Simulation summary

When B atom adsorption on the (111) surface of Cu (Fm$\bar{3}$m) (unreconstructed, with the A step (close-packed, with a square microfacet), on the vicinal (557) surface with terraces 12.4 Å wide, one B per 7.6 Å of step, with B at the step, bonded to 2 Cu of the step's foot and 2 Cu of the step's edge) is calculated with r2SCAN+rVV10 on rescaled PBEsol geometries (remark: not checked against measurements), the energy relative to its best terrace site is -1.13 eV.

When C atom adsorption on the (110) surface of RuAl (Pm$\bar{3}$m) (unreconstructed, with the step along [1-11], on the vicinal (5 4 -1) surface with terraces 10.9 Å wide, one C per 10.3 Å of step, with C at the step, bonded to 1 Ru of the step's edge, 1 Ru of the terrace, 1 Ru of the step's foot and 1 Al of the step's foot) is calculated with r2SCAN+rVV10 on rescaled PBEsol geometries (remark: not checked against measurements; run without spin, though a magnetic state may lie lower), the energy relative to its best terrace site is -0.62 eV.